According to r²SCAN+rVV10, rhombohedral K₂Li₆Pd (R-3m, No. 166) has an IP of the freestanding monolayer of 2.46 eV, a ΔE_vac across an isolated layer of 0.00 eV, a computed band gap shift of the free-standing single layer relative to the bulk of 0.00 eV and a net sheet magnetisation of a free-standing layer of 0 μB per nm².